Simulation summary

NbP (space group I4₁md, No. 109); r2SCAN+rVV10; formation enthalpy: -1.13 eV/atom
Rb₂PbF₆ (space group P-3m1, No. 164); DFT-r2SCAN; theoretical density: 5.20 g cm⁻³; formation energy ΔEcp relative to the most competing phases: -56 meV atom⁻¹; atomization energy per atom: 3.70 eV/atom